Calculated properties

* tetragonal SiS$_{2}$: evGW0 from r²SCAN smallest direct gap from eigenvalue self-consistent GW0 4.97 eV
* monoclinic In$_{2}$GeS$_{4}$ (C2/m): evGW0 from r²SCAN smallest direct gap from eigenvalue self-consistent GW0 1.89 eV